Computed values

[MACE-MPA-0 (machine-learned potential)] Si3GeSn2 (space group Cm): cell volume per atom = 25.1 Å³ per atom
[DFT-LDA] AlB2 (space group P6/mmm), ε_biax = +2.25% in the (10-10) plane: cell volume per atom = 8.6 Å³ per atom